Calculated properties

| Formula | Space group | Case | Functional | Remark | Result | observed |
|---|---|---|---|---|---|---|
| TiSi2 (titanium disilicide) | Fddd | one Cl atom captured by the Ti monovacancy | RPBE on rescaled r2SCAN geometries | not checked against measurements | log₁₀(N_vac/N_host) for a trapped Cl fraction of 0.5 at T = 100 °C -36.6; log₁₀(N_vac/N_host) for a trapped Cl fraction of 0.5 at T = 400 °C -20.6; log₁₀(N_vac/N_host) for a trapped Cl fraction of 0.5 at T = 800 °C -13.2 | - |
| amorphous indium gallium zinc oxide with an atomic ratio of In:Ga:Zn = 1:3:6 | - | O atom (bonded to 1 Ga and 3 Zn at 1.87 to 2.43 Å), defect-free, quenched sample 3 | DFT-r2SCAN | such values missed their lab check; a learned potential made the glass | nuclear quadrupole coupling constant C_Q of ¹⁷O 3.50 MHz; η_Q 0.22 | - |
| freestanding HfO2 membrane with (111) faces and 3 cation layers, derived from the monoclinic P21/c polymorph | - | in-plane lattice relaxed, with areas as cut, bare | r2SCAN+rVV10 | not checked against measurements | surface energy γ (mean of both faces) 1.60 J m-2; energy with respect to the bulk monoclinic (P21/c) phase 807.4 meV per cation; magnitude of the vacuum-level offset between the two faces 0.00 eV | - |
| bare Cu(111) surface | - | reaction Hf(NMe2)4 → C8H23HfN4* + H* (by C-H scission; Hf(NMe2)4 = tetrakis(dimethylamido)hafnium) at a full inhibitor layer of CF3COOH (bound by CF3COOH → C2O2F3* + ½ H2; 6.1 per nm²), 1.48 nm² cell | r2SCAN+rVV10 | a surface atom is drawn up, over an unknown barrier; an unconfirmed saddle; the inhibitors move aside, over an unknown barrier | Bader charge of the reacting Cu atom at the transition state 0.34 e; Bader charge of the reacting C atom at the transition state 0.57 e; Bader charge of the reacting H atom at the transition state -0.19 e | - |
| a-Al2O3 (7.2 OH/nm²) | - | reaction [C2H5O]* + Mo(cht)(CO)3 → [C2H5O]Mo(cht)(CO)2* + CO (Mo(cht)(CO)3 = tricarbonyl(cycloheptatriene)molybdenum) at a full inhibitor layer of ethanol (bound by EtOH + OH* → C2H5O* + H2O; 5.4 per nm²), 1.11 nm² cell, gas at 10 Pa | transition-state theory on HSE06-D3(BJ)//r2SCAN+rVV10 | not checked against measurements; a spectator ligand has slipped on or left its metal; an unconfirmed saddle; one patch of a glass that a learned potential made; the separated products may be too high; the slab has a lower form; with estimated vibrations | log10 of the net rate per site in s⁻¹ at 150 °C, ignoring competing reactions -25.5; log10 of the net rate per site in s⁻¹ at 250 °C, ignoring competing reactions -21.1; log10 of the net rate per site in s⁻¹ at 350 °C, ignoring competing reactions -18.0 | - |
| the gas-phase dissociative electron attachment e⁻ + IrMe(CO)3 → IrMe(CO)2⁻ + CO | - | - | ωB97M-V//ωB97X-D3(BJ) | not checked against measurements | thermochemical onset at 0 K 0.25 eV | - |
| beta-Si3N4 | P63/m | interstitial Fe, charge +1, spin 3/2, about S6 symmetry, nucleus: Si with 4 N at 1.72 to 1.75 Å, 2.8 Å from the atom with the most spin, mean of 6 alike | PBEsol on HSE06 geometries | - | spin-up minus spin-down electron count in the atom's Voronoi cell -0.006 electrons | - |
| atomic F adsorbed on bare θ-TaN(0001), ending in Ta | - | coverage 1.12 per nm² | r2SCAN+rVV10 | the surface is metastable, as it has a lower form | adsorbate charge state from Bader charge analysis (net charge, electron gain negative) -0.77 e; ΔΦ_ads -0.13 eV; modulus of the adsorbate's Hirshfeld-projected spin magnetic moment 0.00 Bohr magnetons | - |
| bare TiN(100) | - | surface Ti atom (bonded to 5 N, and to C of the adsorbate; 0.1 Å below the adsorbate-free surface's top heavy atom) beside intact adsorbed GaEt3, coverage 0.86 per nm² | r2SCAN ΔSCF on r2SCAN+rVV10 geometries | its lab check passed, but had no case like this | Ti 2p3/2 BE shift from the substrate signal 0.07 eV; Ti 2p3/2 core-level shift excluding final-state screening, relative to the same line of the substrate 0.17 eV; Ti 2p3/2 core-level shift from the substrate line (final-state part only) -0.10 eV | - |
| bare Mo(110) surface | - | bis(tert-butylimido)bis(dimethylamido)molybdenum adsorbed on a full inhibitor layer of (dimethylamino)trimethylsilane (bound by SiMe3(NMe2) → SiC5H14N* + ½ H2; 2.0 per nm²), 1.54 nm² cell | rev-vdW-DF2//r2SCAN+rVV10 | not checked against measurements; includes a rearrangement of the surface; the inhibitors move aside, over an unknown barrier | molecular adsorption energy (negative if bound) -1.08 eV | - |
| bare Ru(0001) surface | - | reaction [C2H5O]* + HfI4 → I* + [C2H5O]HfI3 at a full inhibitor layer of ethanol (bound by EtOH → C2H5O* + ½ H2; 5.7 per nm²), 1.57 nm² cell, gas at 10 Pa | transition-state theory on rev-vdW-DF2//r2SCAN+rVV10 | not checked against measurements; a lower path may exist; from a constrained structure, not a true saddle; the separated products may be too high; the top may be a constrained point on the way into the layer; with estimated vibrations | log10 of the net rate per site in s⁻¹ at 150 °C, ignoring competing reactions -10.5; log10 of the net rate per site in s⁻¹ at 250 °C, ignoring competing reactions -8.7; log10 of the net rate per site in s⁻¹ at 350 °C, ignoring competing reactions -7.5 | - |
| lanthanum-doped zinc blende Ga0.75Sc0.25N, 4.17 at.% on the cation sublattice | - | stress-free, one quasi-random Ga34Sc12La2N48 cell | DFT-r2SCAN | not checked against measurements | unit-cell parameter a 4.637 Å | - |
| α-cristobalite SiO2(101) with 4.9 single silanols per nm² | - | etch step (*O)2(*S)SiF + CH3F(g) → (*O)2SiF2 + *S(CH3) (CH3F breaking the Si-S back bond; S in place of one of the site's O neighbours), 1.63 nm² cell | RPBE//r2SCAN+rVV10 | r2SCAN+rVV10 missed its lab check on barriers | activation energy from the adsorbed state 1.79 eV; saddle-point energy relative to the separated-reactant asymptote 1.76 eV | - |
| hafnon (hafnium(IV) silicate) | - | oxygen divacancy, charge +1, spin 1/2, about C2v symmetry, nucleus: Si with 2 O at 1.66 Å, with the most spin | PBEsol on HSE06 geometries | the isotropic part lacks core polarization | ²⁹Si isotropic hyperfine coupling constant 35.9 MHz; axial component b of the ²⁹Si hyperfine tensor (A∥ = a + 2b) -34.5 MHz | - |
| Ir (iridium) | Fm-3m | isolated 1.09 nm thick (110) slab, 8 atomic layers, with 9.5 N atoms/nm² adsorbed in an ordered layer on the top face, 300 K, current along [1-10] | RPBE on rescaled r2SCAN geometries | not checked against measurements; for the clean film: a lower magnetic state may have been missed; for the clean film: functionals differ widely on its moments | ballistic conductance normalised by that of the bare film for the same transport direction 0.869 | - |
| the gas-phase dissociation Zr(NH2)(NMe2)2⁺ → Zr(NH2)(NMe2) + NMe2⁺ | - | - | ωB97M-V//ωB97X-D3(BJ) | not checked against measurements; a ground state's spin is unsure; spin-contaminated; the ion is taken intact, though it has a lower isomer | ΔE of dissociation at 0 K 7.42 eV | - |
| w-indium mononitride | - | - | DFT-PBEsol | - | a-axis lattice constant 3.538 Å; lattice parameter c 5.716 Å | a = 3.54, c = 5.705 Å (hexagonal) |
| amorphous oxide of Ga and Zn in the atomic ratio 1:1 | - | Ga atom (bonded to 4 O at 1.81 to 1.91 Å), defect-free, quenched sample 1 | LAK on r2SCAN geometries | such values missed their lab check; a learned potential made the glass | C_Q(⁷¹Ga) 20.3 MHz | - |
| gas-phase reaction NiCl2 + HCOOH → Ni(HCOO)Cl + HCl | - | - | transition-state theory with Eckart tunneling on PW6B95-D3(BJ)//ωB97X-D3(BJ) | the same calculation in ωB97M-V missed its lab check on rates; overstated, as the saddle lies below the reactants | log10 k at 100 °C (high-pressure limit, k in cm³ molecule⁻¹ s⁻¹) -11.2; log10 k at 200 °C (high-pressure limit, k in cm³ molecule⁻¹ s⁻¹) -11.6; log10 k at 300 °C (high-pressure limit, k in cm³ molecule⁻¹ s⁻¹) -11.9; log10 k at 400 °C (high-pressure limit, k in cm³ molecule⁻¹ s⁻¹) -12.0 | - |
| F on O's site in amorphous In-Ga oxide (In:Ga = 2:1) | - | - | HISS | a learned potential made the glass; not checked against measurements; the sites that gave a value needn't be typical | standard deviation over sites of the reaction energy for filling the O vacancy from ½F2 (charge 0 when empty, +1 when filled, Fermi level at the CBM) 0.27 eV; standard deviation over sites of the reaction energy for filling the O vacancy from ½F2 (charge +2 when empty, +1 when filled, Fermi level at the CBM) 0.48 eV | - |
| clean ZrN(100) surface | - | etch step *NH + HCl(g) → Cl (on 1 Zr) + *NH-H (HCl splitting its H-Cl bond; once the site has reacted with 1 HCl), 1.36 nm² cell | RPBE//r2SCAN+rVV10 | not checked against measurements; a barrierless path may exist | saddle-point energy relative to the separated reactants 0.19 eV; barrier height for the reverse reaction 2.00 eV | - |
| a free-standing (112) film of 8 cation layers cut from tetragonal (P42/nmc) Hf0.5Zr0.5O2 | - | indexed on a 3.6 × 3.6 × 5.2 Å cell, Hf and Zr in alternate planes, with 3 × (O added as a peroxide) on each face per 37 Å² cell | r2SCAN+rVV10 | not checked against measurements | parent-crystal ΔE vs. bulk monoclinic (P21/c) 94.9 meV per cation | - |
| the fourth intermediate in the aqueous cleavage of the Si-N bond of Si(NHSiH3)2(OH)-NHSiH3 (a cluster model of silicon nitride) by HF with H3PO4 | - | 3 further explicit waters, etchant at 1 mol/L, its parts already together, associative path; at this point: adduct | B3LYP-D4/C-PCM | - | Si–N(leaving group) distance 1.793 Å; Si-F bond length (entering group) 1.724 Å; ∠(new ligand–central atom–leaving group) 90 ° | - |
| thermal ALD cycle W(C6H6)2 → purge → SiH4 → purge → H2 → purge for WSi2 on Si-terminated WSi2(112) of the tetragonal phase | - | doses: 10 Pa for 2 s then 100 Pa for 10 s then 100 Pa for 10 s, with 5 s purges | a mean-field microkinetic model on rev-vdW-DF2 (worse than guessing on published processes) | this model missed its lab check; the model has no sink for the precursor's carbon, so any that stays limits growth; saturation is unsure, as dense layers rebuild the surface; no growth of WSi2, with solid SiC favoured; that may be false, as this functional puts deposition too far uphill; not yet steady | net GPC (Si, 300 °C) 0.017 atoms/nm²; net GPC (W, 300 °C) 0.0083 atoms/nm² | - |